harmonic transition-state theory on rev-vdW-DF2 run on H-transfer step from adsorbed CH3C(O)2CHC(CH2)O to the Mo(110) surface, CH3C(O)2CHC(CH2)O* → CH3C(O)2CHC(CH)O* + H* (remark: this method missed its lab check on barriers) finished: log₁₀ of the forward rate constant kf (s⁻¹) at 200 °C = 6.8, log₁₀ of the forward rate constant kf (s⁻¹) at 300 °C = 7.9, log₁₀ of the forward rate constant kf (s⁻¹) at 400 °C = 8.7, base-10 logarithm of the per-site reverse rate constant in s⁻¹ at 300 °C and unit coverages = 4.3
harmonic transition-state theory on rev-vdW-DF2 run on the reaction CH3CH2CH2CH2* → CH3CH2CH2CH* + H* on Ru(0001) (remark: this method missed its lab check on barriers) finished: log₁₀ of the forward rate constant kf (s⁻¹) at 200 °C = 11.4, log₁₀ of the forward rate constant kf (s⁻¹) at 300 °C = 11.6, log₁₀ of the forward rate constant kf (s⁻¹) at 400 °C = 11.8, base-10 logarithm of the per-site reverse rate constant in s⁻¹ at 300 °C and unit coverages = 7.1